When amorphous Co₉₁Nb₇Zr₂ (at.%) is calculated with r²SCAN (remark: a learned potential made the glass), the density is 8.84 g cm⁻³.